Simulation summary

RPBE run on IrSn4 [Ccce], (110) surface, 5.6 Å film (remark: doubtful: it includes the strain energy of another functional's geometry) finished: surface energy = 0.43 J/m2
r2SCAN run on ordered Mg0.5Zn0.5O [R3m], (11-20)-oriented surface, 4.9 Å thick (remark: doubtful: it includes the strain energy of another functional's geometry) finished: surface energy = 1.33 J/m2
PET-OMat-S (machine-learned potential) run on ordered Hf0.5Zr0.5N [I4_1/amd], (001)-oriented surface, 6.8 Å thick finished: surface energy = 1.14 J/m2
PBEsol run on FeMnCaP2 [I-4m2], (100)-oriented surface, 7.6 Å thick (remark: doubtful) finished: surface energy = 2.14 J/m2
PBE run on zinc-blende GaAs, (110)-oriented surface, 18.3 Å thick finished: surface energy = 0.57 J/m2 [experiment: surface energy 0.76 J/m² (single crystal, (110) face, double cantilever beam)]
LDA run on HgCdBeSe3 [P3m1], (11-20)-oriented surface, 8.1 Å thick (remark: doubtful: it includes the strain energy of another functional's geometry) finished: surface energy = 0.27 J/m2
PET-OMat-S+D3(BJ) (machine-learned potential) run on stranskiite (Zn2CuAs2O8), (001)-oriented surface, 6.3 Å thick finished: surface energy = 0.43 J/m2
PET-OMat-S (machine-learned potential) run on CdPbTe2 [R-3m], (11-20)-oriented surface, 11.2 Å thick finished: surface energy = 0.25 J/m2
PBE run on BiCdS2Br [C2/m], (100)-oriented surface, 6.6 Å thick finished: surface energy = 0.37 J/m2
r2SCAN run on HfTiGe2Si2 [F222], (110) surface, 4.3 Å film finished: surface energy = 1.28 J/m2
PET-OMat-S (machine-learned potential) run on MoHfSi [Pnma], (010)-oriented surface, 3.5 Å thick finished: surface energy = 2.39 J/m2
PET-OMat-S (machine-learned potential) run on ordered HgSe0.4Te0.6 [Imm2], (100)-oriented surface, 6.9 Å thick finished: surface energy = 0.13 J/m2
PBEsol run on RuVSi [F-43m], (110)-oriented surface, 10.0 Å thick finished: surface energy = 2.06 J/m2
PET-OMat-S (machine-learned potential) run on SbVO4 [I-4m2], (100)-oriented surface, 3.9 Å thick finished: surface energy = 0.26 J/m2
rigid-ion Morse (force field) run on pyrite-type SnO2 [Pa-3], (001)-oriented surface, 10.3 Å thick finished: surface energy = 2.30 J/m2
rSCAN run on Al4NiTi [Amm2], (010)-oriented surface, 7.8 Å thick (remark: doubtful: it includes the strain energy of another functional's geometry) finished: surface energy = 1.59 J/m2
r2SCAN run on ordered GaP0.6As0.4 [I-4m2], (100)-oriented surface, 5.9 Å thick (remark: doubtful: it includes the strain energy of another functional's geometry) finished: surface energy = 0.88 J/m2
optB86b-vdW run on rutile IrO2, (100)-oriented surface, 17.9 Å thick (remark: doubtful: it includes the strain energy of another functional's geometry) finished: surface energy = 2.36 J/m2
r2SCAN run on ordered Sc0.8In0.2N [C2/m], (100)-oriented surface, 9.2 Å thick finished: surface energy = 3.44 J/m2
MACE-MPA-0 (machine-learned potential) run on Cu2NiSn [Cmcm], (001) surface, 8.7 Å film finished: surface energy = 0.96 J/m2
r2SCAN+rVV10 run on GaBiO3 [R3c], (11-20)-oriented surface, 8.3 Å thick (remark: doubtful: it includes the strain energy of another functional's geometry) finished: surface energy = 1.38 J/m2
PET-MAD-S 1.6 (machine-learned potential) run on Sn4As3 [R-3m], (10-11)-oriented surface, 7.0 Å thick finished: surface energy = 0.53 J/m2
SevenNet-0+D3(BJ) (machine-learned potential) run on rutile TiO2 [P42/mnm], (100) surface, 4.6 Å film finished: surface energy = 0.92 J/m2 [experiment: TiO2 (rutile, P42/mnm): mean surface energy 2.2 J/m² (surface enthalpy)]
MACE-MPA-0 (machine-learned potential) run on B1 HfC, (001)-oriented surface, 4.7 Å thick finished: surface energy = 1.99 J/m2 [experiment: HfC (phase not stated): mean surface energy 1.825 J/m² (1773 K, multiphase equilibrium)]